Compound  Space group  System  Functional  Remark  Result  experimental value
Bi₃InTe₆  Cm, No. 8  -  HSE06+D3(BJ)  -  calculated widest DOS gap near the Fermi level EF 0.515 eV; calculated E_LUMO − E_HOMO 0.515 eV  -
Pb₂CoWO₆  C2/m, No. 12  Ga_Co center, 1 in every 4 substituted  HSE06  not the ground state  calculated widest DOS gap near the Fermi level EF 2.548 eV; calculated E_LUMO − E_HOMO 0.000 eV; total spin moment ms of the cell 8 μB; maximum spin magnetic moment on a single atom 2.707 μB  -
InAlI₄  P2₁/m, No. 11  -  HSE12s  -  calculated widest DOS gap near the Fermi level EF 3.360 eV; calculated E_LUMO − E_HOMO 3.360 eV  -
K₂Se₅  C2/m, No. 12  V_Se× center (5-fold site), simulation box of 28 atoms  PBEsol  -  calculated widest DOS gap near the Fermi level EF 0.676 eV; calculated E_LUMO − E_HOMO 0.676 eV  -
KAuHgS2  P-1  -  DD-RSH-CAM  -  calculated widest DOS gap near the Fermi level EF 3.138 eV; calculated E_LUMO − E_HOMO 3.138 eV  -
BaAl₄SeS₆  Pm, No. 6  dopants close together  HSE06  -  calculated widest DOS gap near the Fermi level EF 3.901 eV; calculated E_LUMO − E_HOMO 3.901 eV; defect–defect interaction energy (negative if attractive) -0.004 eV  -
BeCN₂  I4̄m2, No. 119  Ge_C center, 1 in every 9 substituted  DSH  -  calculated widest DOS gap near the Fermi level EF 5.165 eV; calculated E_LUMO − E_HOMO 5.165 eV  -
RbHSeO₄  P1, No. 1  V_O× center (site 3 of 12), simulation box of 42 atoms  HISS  -  calculated widest DOS gap near the Fermi level EF 5.420 eV; calculated E_LUMO − E_HOMO 5.420 eV  -
BaGaTaO₅  C2/c, No. 15  Cd_Ga center, 1 in every 4 substituted  PBEsol  -  calculated widest DOS gap near the Fermi level EF 3.288 eV; calculated E_LUMO − E_HOMO 0.000 eV  -
Ga₄Al₃As₇  P1, No. 1  Pb_Al center (site 2 of 2), 1 in every 6 substituted  HSE06  doubtful: a hybrid seldom loses a moment, so this one has probably kept a false state from its start  calculated widest DOS gap near the Fermi level EF 1.120 eV; calculated E_LUMO − E_HOMO 0.000 eV; total spin moment ms of the cell 0.000 μB; maximum spin magnetic moment on a single atom 0.000 μB  -
B-V₂O₅  -  -  r2SCANh  -  calculated widest DOS gap near the Fermi level EF 2.386 eV; calculated E_LUMO − E_HOMO 2.386 eV  V2O5 (phase not stated): optical gap = 2.2 eV (undoped)
KRhTe₂  R3̄m, No. 166  Oᵢ× center, simulation box of 28 atoms  HISS  -  calculated widest DOS gap near the Fermi level EF 1.300 eV; calculated E_LUMO − E_HOMO 1.300 eV  -
Al₇P₄Sb₃  R3, No. 146  V_Sb× center, simulation box of 42 atoms  DD-r2SCANH  doubtful  calculated widest DOS gap near the Fermi level EF 0.919 eV  -
thortveitite (Sc₂Si₂O₇)  -  Sb_Sc center, 25% Sb-doped  HSE06  -  calculated widest DOS gap near the Fermi level EF 4.421 eV; calculated E_LUMO − E_HOMO 4.421 eV  -
orthorhombic perovskite BaTiO₃  -  Lu_Ba center, 25% Lu-doped  HSE06  -  calculated widest DOS gap near the Fermi level EF 3.545 eV; calculated E_LUMO − E_HOMO 0.000 eV  undoped BaTiO3 (P4mm): band gap = 3.3 eV
InAl₆Sb₇  R3m, No. 160  -  LDA  -  calculated widest DOS gap near the Fermi level EF 0.772 eV; calculated E_LUMO − E_HOMO 0.772 eV  -
Pb6S4SeTe  Cm  neutral Te-on-S antisite (site 2 of 4), 36-atom cell  HSE06  -  calculated widest DOS gap near the Fermi level EF 1.284 eV; calculated E_LUMO − E_HOMO 1.284 eV  -
Sr₂YAsO₆  R3̄, No. 148  V_O× center, simulation box of 30 atoms  AK13  -  calculated widest DOS gap near the Fermi level EF 3.251 eV; calculated E_LUMO − E_HOMO 3.251 eV  -
2H-YCuO₂  P6₃/mmc, No. 194  Hg_Cu center, 1 in every 8 substituted  mBEEF  -  calculated widest DOS gap near the Fermi level EF 1.024 eV; calculated E_LUMO − E_HOMO 0.371 eV  undoped YCuO2 (phase not stated): optical gap = 3.5 eV
Mg₂CdZnSe₄  P3m1, No. 156  -  PBEsol  -  calculated widest DOS gap near the Fermi level EF 1.207 eV; calculated E_LUMO − E_HOMO 1.207 eV  -
Rb₂AgCoCl₆  Fm3̄m, No. 225  -  HISS  -  calculated widest DOS gap near the Fermi level EF 2.929 eV; calculated E_LUMO − E_HOMO 2.929 eV  -
ZrNb3O6  R-3  -  HSE06  -  calculated widest DOS gap near the Fermi level EF 1.955 eV; calculated E_LUMO − E_HOMO 1.955 eV  -
Na₂YTlBr₆  R3, No. 146  Co_Tl center, 1 in every 4 substituted  PBE0  -  calculated widest DOS gap near the Fermi level EF 3.507 eV; calculated E_LUMO − E_HOMO 3.507 eV; total spin moment ms of the cell 2 μB; maximum spin magnetic moment on a single atom 1.924 μB  -
zinc-blende BeS  -  -  LDA (VWN)  -  calculated widest DOS gap near the Fermi level EF 2.925 eV; calculated E_LUMO − E_HOMO 2.925 eV  band gap = 5.5 eV